When Ti-site Au in rutile (titanium dioxide) (net moment 1 μB in the 0 state and 0 μB in the -1 state, metastable atomic configuration in the 0 and -1 states) is calculated with r2SCAN (remark: one charge is never the lowest (negative U); depends on the cell's size; a lower state was found; such barriers missed their lab check, and real ones can be far lower), the classical activation energy for electron capture at charge 0, from the CC diagram is 0.07 eV and the Marcus barrier height for electron trapping at the defect with charge 0 is 0.04 eV.

When the reaction Ni(Me-amd)2(g) + 2 SiH2I2(g) → NiSi(s) + 2 CH3NC(CH3)NCH2(g) + SiI4(g) + 3 H2(g) (Me-amd: N,N'-dimethylacetamidinate) is calculated with optB88-vdW//rev-vdW-DF2 (remark: this method missed its lab check, putting depositions too far uphill), the ΔE$_{elec}$ of reaction is 0.80 eV, the reaction free energy at 200 °C with each gas at 1 bar is -1.26 eV, the reaction free energy at 300 °C with each gas at 1 bar is -1.62 eV and the reaction free energy at 400 °C with each gas at 1 bar is -1.98 eV.

We ran r2SCAN on a Si dangling bond (backed by three O) with added CH3 near the interface of SiO2 on Si0.75Ge0.25(110) strained to Si (distance from interface 2 into the amorphous SiO$_{2}$: 4.3 Å) (remark: one site in one model; the site was built around H, so may be tight; a lower structure may be missing; not checked against measurements) and found that its BE relative to a free CH$_{3}$ radical (positive = bound), charge state 0 initial and final is 3.95 eV, its binding energy relative to the gas-phase CH$_{3}$ radical (positive when bound), Fermi energy at the VBM of Si$_{0.75}$Ge$_{0.25}$ is 3.65 eV, its binding energy relative to an isolated CH$_{3}$ radical (positive if bound), E$_{F}$ at the middle of the Si$_{0.75}$Ge$_{0.25}$ gap is 3.93 eV and its binding energy of CH$_{3}$ (positive for bound) referenced to the free CH$_{3}$ radical, E$_{F}$ at the conduction-band minimum of Si$_{0.75}$Ge$_{0.25}$ is 3.95 eV.

We ran DD-r2SCAN on Ca on Hf's site next to S on O's site in monoclinic HfO2 [P21/c] (in its lowest form at each charge) (remark: not checked against measurements) and found that its relaxation volume of the defect with charge +2, electron chemical potential at the VBM is 15.7 Å³, its relaxation volume in charge state +2 with the Fermi level at the conduction band minimum is 18.2 Å³, its sensitivity of the defect formation energy to biaxial tensile strain in the (001) plane, charge state +2, electron chemical potential at the VBM is -354 meV/% and its strain coefficient of the formation energy for uniaxial stress along [100], tension positive, charge state q = +2, E$_{F}$ = VBM is -118 meV/%.

We ran rev-vdW-DF2//r2SCAN+rVV10 on the reaction Zn* + 2 F* + 2 PMe3(g) → Zn vacancy + ZnF2(PMe3)2(g) at a top Zn atom (originally bonded to 5 F) on (110) facet of ZnF$_{2}$ (surface area of 1.65 nm² per cell) (remark: not checked against measurements) and found that its ΔE$_{rxn}$ per atom removed (overall reaction) is 1.35 eV.

We ran PBE0-D3(BJ)//ωB97X-D3(BJ) on CuH(acac)(NH$_{2}$) formation from Cu(acac) and NH$_{3}$ via gas-phase oxidative addition (acac: acetylacetonate) (remark: the same calculation in ωB97M-V missed its lab check on transition metals' reaction enthalpies; a species has a lower, rearranged form; a species is a high-lying triplet, not what would really form) and found that its heat of reaction ΔH at 298 K is 196.5 kJ/mol.

When F-site O complexed with F-site O in fluorite calcium fluoride (charge 0, D2h symmetry, local vibrational mode: the highest of 3, mainly a stretch of O-O) is calculated with HSE06 at r2SCAN's lattice, the harmonic vibrational wavenumber is 872 cm^-1.

When a Ga atom (bonded to 4 O; 3.76 Å from the defect) at interstitial H (charge +1; as a hydroxyl; nearest metals Zn at 2.4 Å, Ga at 2.5 Å, Zn at 2.6 Å, Ga at 2.6 Å and Zn at 2.8 Å) in amorphous Ga-Zn oxide (Ga:Zn = 1:5) is calculated with LAK on r2SCAN geometries (remark: such values missed their lab check; a learned potential made the glass), the quadrupole interaction constant C_Q of the ⁷¹Ga nucleus is 27.3 MHz.